Na8HgCd3Br16 (space group Pm), (001) surface / band alignment in G0W0 (on r2SCAN's bands) / ionization energy (G0W0): 9.43 eV / G0W0 electron affinity of the most stable surface: 5.20 eV
orthorhombic KAs4O6Cl (space group Fmm2, no. 42), (010)-oriented surface / band alignment in G0W0 (on r2SCAN's bands) / ionization energy (G0W0): 5.61 eV / G0W0 electron affinity of the most stable surface: 1.42 eV